DFT results

GeO8Ti3 (Cmmm)
functional: r2SCAN meta-GGA
magnetic moment per atom: 0.00 μB/atom

Al4CaCu (Cmcm)
functional: r²SCAN+rVV10
magnetic moment per atom: 0.00 μB/atom

tetragonal BLiO2
functional: r²SCAN+rVV10
magnetic moment per atom: 0.00 μB/atom

Ag3LiMg (P2_1/m)
functional: r2SCAN meta-GGA
magnetic moment per atom: 0.00 μB/atom

SbTm3 (P4_2/n)
functional: DFT (PBEsol)
remark: 4f moments left out
magnetic moment per atom: 0.00 μB/atom

Bi2La5Sn2 (Cmce)
functional: r2SCAN meta-GGA
magnetic moment per atom: 0.10 μB/atom

NOTi2 (R-3m)
functional: r2SCAN meta-GGA
magnetic moment per atom: 0.00 μB/atom

ordered Ga0.75Al0.25N (Pmn2_1)
functional: r2SCAN meta-GGA
magnetic moment per atom: 0.00 μB/atom

Tm4B6O15 (C2/c)
functional: r2SCAN meta-GGA
remark: 4f moments left out
magnetic moment per atom: 0.00 μB/atom

CdSSe4Zn4 (I-4)
functional: HSE06 hybrid DFT
magnetic moment per atom: 0.00 μB/atom

Nd3PS3 (R3c)
functional: r2SCAN meta-GGA
remark: 4f moments left out
magnetic moment per atom: 0.00 μB/atom

Ti3Pt (Pm-3n)
functional: r²SCAN+rVV10
remark: the magnetic order is undecided
magnetic moment per atom: 0.12 μB/atom